Simulation summary

tetragonal MgVRhIr (P4mm)
functional: DFT-r2SCAN
reflectivity at 450 nm: 54 %
reflectivity at 550 nm: 57 %
reflectivity at 633 nm: 55 %
reflectivity at 650 nm: 55 %

monoclinic HgNO₂ (mercurous nitrite) (P2₁/c)
functional: r2SCAN+rVV10 shifted to the HSE06 gap
direct absorption edge (α = 1 μm⁻¹): 3.44 eV
calculated excess of the optical onset over the energy gap: 0.24 eV
direct absorption edge (α = 10 μm⁻¹): 3.61 eV
direct absorption coefficient at 589 nm: 0.00 per μm
photovoltaic efficiency limit of a 0.5 μm film from direct optical transitions: 1.6 %

tetragonal Sr₂PdPt₄Sb₃ (P4̄m2)
functional: DFT-r2SCAN
N(EF) with SOC: 0.50 per eV per atom

cubic Sc₄PS₃ (Pm3̄m)
functional: DFT-r2SCAN
small-sphere absorption in water over the 400–700 nm range: 29 μm²/μm³
small-sphere absorption in water over the 700–1350 nm range: 15 μm²/μm³

tetragonal La₈NiIr₅ (I4̄)
functional: DFT-r2SCAN
mean net atomic charge of La from Bader analysis: 1.31 e
mean net atomic charge of Ni from Bader analysis: -1.31 e
mean net atomic charge of Ir from Bader analysis: -1.84 e

Ruddlesden–Popper Cs₂SnI₂Cl₂
functional: r2SCAN+rVV10
mean net atomic charge of Cs from Bader analysis: 0.85 e
mean net atomic charge of Sn from Bader analysis: 1.20 e
mean net atomic charge of I from Bader analysis: -0.70 e
mean net atomic charge of Cl from Bader analysis: -0.75 e

monoclinic Ni₃Cu₄Au₂ (C2/m)
functional: DFT-r2SCAN
magnetization: 0.068 T
spin polarization P at the Fermi energy: -38 %

Mg7Mn (P-6m2)
functional: DFT-r2SCAN
magnetization: 0.28 T
spin polarization P at the Fermi energy: -15 %